Calculated properties

tetragonal Ca$_{2}$Ni$_{4}$GeSi$_{3}$ [P$\bar{4}$m2] / r2SCAN meta-GGA / (ρλ)_max (worst transport axis): 26.8 ×10⁻¹⁶ Ω m²
Sc4IrAg3 [P4/mmm] / r2SCAN meta-GGA / (ρλ)_max (worst transport axis): 11.1 ×10⁻¹⁶ Ω m²
monoclinic Ba$_{2}$InGa$_{2}$Sb$_{4}$ [C2/m] / r2SCAN+rVV10 / (ρλ)_max (worst transport axis): 86.6 ×10⁻¹⁶ Ω m²
orthorhombic Ti$_{7}$P$_{2}$S$_{2}$ [Imm2] / r2SCAN meta-GGA / (ρλ)_max (worst transport axis): 37.7 ×10⁻¹⁶ Ω m² / degree of spin polarization of the current: 4 %
triclinic ZnGa$_{6}$Sn [P$\bar{1}$] / r2SCAN meta-GGA / (ρλ)_max (worst transport axis): 10.3 ×10⁻¹⁶ Ω m²
monoclinic Ca$_{2}$Ni$_{3}$Zn$_{2}$ [C2/m] / r2SCAN meta-GGA / (ρλ)_max (worst transport axis): 19.2 ×10⁻¹⁶ Ω m²
monoclinic Ba$_{2}$AgAu [P2$_{1}$/m] / r2SCAN meta-GGA / (ρλ)_max (worst transport axis): 36.9 ×10⁻¹⁶ Ω m²
trigonal In$_{2}$Ga$_{7}$ [P$\bar{3}$1m] / r2SCAN meta-GGA / (ρλ)_max (worst transport axis): 9.52 ×10⁻¹⁶ Ω m²